{"compound": "ZnAl2SiN4", "space_group": "Pnma", "method": "DFT (r2SCAN)", "calculated band gap [eV]": 3.89}
{"compound": "GdLu2H3O3", "space_group": "Pnma, orthorhombic", "method": "hybrid DFT (HSE06)", "calculated band gap [eV]": 3.89}
{"compound": "AlSiTe", "space_group": "R-3m", "method": "hybrid DFT (HSE06)", "calculated band gap [eV]": 1.50}
{"compound": "LuAgV2O7", "space_group": "C2, monoclinic", "method": "hybrid DFT (HSE06)", "calculated band gap [eV]": 3.79}
{"compound": "zinc tin diarsenide", "space_group": "P-4m2, tetragonal", "method": "r2SCAN+rVV10", "calculated band gap [eV]": 0.15, "experimental value": "ZnSnAs2 (sphalerite): band gap 0.7 eV (298 K, approximate, high-temperature form)"}
{"compound": "hafnium(IV) silicate", "space_group": "P21/c, monoclinic", "method": "DFT (r2SCAN)", "calculated band gap [eV]": 4.86, "experimental value": "HfSiO4 (amorphous): band gap 6.0 eV"}
{"compound": "CsSc2Sb2", "space_group": "I4/mmm, tetragonal", "method": "r2SCAN+rVV10", "calculated band gap [eV]": 0.00}
{"compound": "HfGe3O8", "space_group": "P2/c, monoclinic", "method": "DFT (r2SCAN)", "calculated band gap [eV]": 3.33}
{"compound": "CaCd(O2)2", "space_group": "P21/c, monoclinic", "method": "hybrid DFT (HSE06)", "calculated band gap [eV]": 3.96}
{"compound": "Bi3In2O2F11", "space_group": "Pnma, orthorhombic", "method": "hybrid DFT (HSE06)", "calculated band gap [eV]": 3.90}
{"compound": "Ba3Cd2As2S2", "space_group": "R-3m, rhombohedral", "method": "DD-RSH-CAM with spin-orbit coupling", "calculated band gap [eV]": 1.69}
{"compound": "GdLu6AlMo12O48", "space_group": "P1", "method": "hybrid DFT (HSE06)", "calculated band gap [eV]": 5.34}